Calculated properties

SrAuZn in Pnma
functional: GGA-PBEsol
formation energy from the elements: -0.55 eV/atom

tetragonal AuHf3 in P4/mmm, #123
functional: r²SCAN
formation energy from the elements: -0.31 eV/atom

ZrMnZn3Cu in R3m
functional: AM05
electronic density of states near the Fermi level (within about 0.4 eV): 0.616 states/eV per atom
spin polarization ratio near the Fermi energy: -82.34 %
max. atomic spin moment m_s: 2.677 Bohr magnetons

tetragonal Cu3Co in I4/mmm, #139
functional: DFT-LDA
electronic density of states near the Fermi level (within about 0.4 eV): 1.092 states/eV per atom
spin polarization ratio near the Fermi energy: -66.81 %
max. atomic spin moment m_s: 1.294 Bohr magnetons

Rh2PtTi2Al2 in R3m, 1 + 1 superlattice
functional: HISS+SOC
remark: doubtful
average electron effective mass: 1.51 m₀

tetragonal Ni3W in P4/mmm, #123
functional: r²SCAN
electronic density of states near the Fermi level (within about 0.4 eV): 1.441 states/eV per atom

trigonal Pb2Sr in P-3m1, #164
functional: r²SCAN
elastic tensor component C44: 22.12 GPa
VRH Poisson's ratio: 0.297
longitudinal sound speed in the polycrystalline material: 2.624 km/s
transverse sound velocity v_t of the polycrystalline aggregate: 1.410 km/s
elastic Debye temperature θ_D: 143.2 K

hexagonal BaHOBr in P63mc, #186
functional: HSE06+BSE
589 nm refractive index with excitonic contributions included: 1.883

CrSCl, two-dimensional (2D) nanosheet, parallel bilayer, Cl-on-Cl stacking
functional: LAK
max. atomic spin moment m_s: 3.092 Bohr magnetons

orthorhombic ordered In2Se0.5S0.5 in Amm2, #38
functional: OFR2
electronic density of states near the Fermi level (within about 0.4 eV): 0.271 states/eV per atom

monoclinic Li2Eu2Te2HF in P21/m, #11, 2/2 superlattice
functional: PBEsol0
magnetic moment per atom: 1.75 μB per atom

monoclinic ordered Ti3Ta0.5Nb0.5 in P21/m, #11, 2/2 superlattice
functional: GGA-PBEsol
formation energy from the elements: 0.07 eV/atom

tetragonal Ni8FeCr in P4/m, #83, 1/1 superlattice
functional: SCAN
electronic density of states near the Fermi level (within about 0.4 eV): 1.041 states/eV per atom
spin polarization ratio near the Fermi energy: -34.66 %
max. atomic spin moment m_s: 3.122 Bohr magnetons

rhombohedral ordered Mo1.5W1.5Si in R32, #155, 1/1 superlattice
functional: GGA-PBEsol
electronic density of states near the Fermi level (within about 0.4 eV): 0.454 states/eV per atom
Hill-averaged shear modulus G_H: 144.2 GPa
isotropic Young's modulus in the Voigt–Reuss–Hill (VRH) scheme: 369.6 GPa
highest phonon frequency at q = 0 for the cell used in the calculation: 334.3 cm^-1
VRH Poisson's ratio: 0.282
longitudinal sound speed in the polycrystalline material: 6.088 km/s

monoclinic CoMnW4Ti2 in P21/m, #11, 2/2 superlattice
functional: vdW-DF2
magnetic moment per atom: 0.12 μB per atom

antiperovskite AlLu3C in Pm-3m, #221
functional: MS2
electronic density of states near the Fermi level (within about 0.4 eV): 0.300 states/eV per atom